Task: estimate the DFT-PBE result for Mg3Ti2B10 (P6/mmm, hexagonal).
Answer: crystal density 3.32 g/cm³, formation energy ΔE_cp relative to the most competing phases 20 meV/atom, cohesion energy 5.65 eV per atom and DOS(E_F) 0.16 per eV per atom

Task: estimate the DFT-r2SCAN result for Zr6CoAu (Pm-3, cubic).
Answer: crystal density 8.23 g/cm³, formation energy ΔE_cp relative to the most competing phases 137 meV/atom, cohesion energy 5.42 eV per atom and DOS(E_F) 1.23 per eV per atom

As measured, KIrO3 (KSbO3 type, Pn-3) has a density of 6.5 g/cm³.
Q: What does DFT-PBE give for KIrO3 (Fd-3m, cubic)?
A: The crystal density is 6.59 g/cm³, the formation energy ΔE_cp relative to the most competing phases is 52 meV/atom, the cohesion energy is 4.57 eV per atom and the DOS(E_F) is 0.61 per eV per atom.

Task: estimate the DFT-r2SCAN result for Cs2IrF6 (P-3m1, trigonal).
Answer: crystal density 5.65 g/cm³, formation energy ΔE_cp relative to the most competing phases -61 meV/atom and cohesion energy 3.98 eV per atom

Task: estimate the r2SCAN+U+rVV10 result for Mn2I3F (C2, monoclinic).
Answer: crystal density 4.54 g/cm³ and formation energy ΔE_cp relative to the most competing phases 109 meV/atom

Q: What does DFT-r2SCAN give for ZnAuF5 (P-1, triclinic)?
A: The crystal density is 6.08 g/cm³, the formation energy ΔE_cp relative to the most competing phases is 11 meV/atom and the cohesion energy is 3.11 eV per atom.

Q: What does DFT-r2SCAN give for Ni2Ir3Be (P4/mmm)?
A: The crystal density is 16.34 g/cm³, the cohesion energy is 5.85 eV per atom and the DOS(E_F) is 0.76 per eV per atom.

Task: estimate the DFT-r2SCAN result for Ti5AlSn3 (P6_3/mcm, hexagonal).
Answer: crystal density 6.32 g/cm³, formation energy ΔE_cp relative to the most competing phases -27 meV/atom and cohesion energy 4.52 eV per atom

Task: estimate the DFT-r2SCAN result for MnMoN2 (P6_3/mmc, hexagonal).
Answer: crystal density 7.44 g/cm³, formation energy ΔE_cp relative to the most competing phases -54 meV/atom and cohesion energy 5.25 eV per atom

Task: estimate the DFT-PBE result for V3ReOs2Be2 (C2).
Answer: crystal density 12.19 g/cm³, formation energy ΔE_cp relative to the most competing phases 58 meV/atom, cohesion energy 6.30 eV per atom and DOS(E_F) 0.48 per eV per atom

Q: What does DFT-r2SCAN give for Ag2ZrSe3 (C2/m)?
A: The crystal density is 6.66 g/cm³, the formation energy ΔE_cp relative to the most competing phases is 82 meV/atom and the cohesion energy is 3.94 eV per atom.

Q: What does DFT-PBE give for BaZr(BO3)2 (R-3c, rhombohedral)?
A: The crystal density is 4.26 g/cm³, the formation energy ΔE_cp relative to the most competing phases is -24 meV/atom and the cohesion energy is 6.87 eV per atom.

Task: estimate the DFT-r2SCAN result for KYbSi2O6 (C2/c).
Answer: crystal density 4.69 g/cm³, formation energy ΔE_cp relative to the most competing phases -6 meV/atom and cohesion energy 5.98 eV per atom

Q: What does DFT-r2SCAN give for CsPa(BO3)2 (I4_1/amd, tetragonal) (treated as non-magnetic)?
A: The crystal density is 4.45 g/cm³ and the cohesion energy is 6.58 eV per atom.

Task: estimate the r2SCAN+rVV10 result for RbInS2 (I4/mcm, tetragonal).
Answer: crystal density 4.10 g/cm³, formation energy ΔE_cp relative to the most competing phases 24 meV/atom and cohesion energy 3.56 eV per atom

Q: What does DFT-PBE give for Tb4Nb2O11 (Cm)?
A: The crystal density is 7.43 g/cm³ and the formation energy ΔE_cp relative to the most competing phases is 46 meV/atom.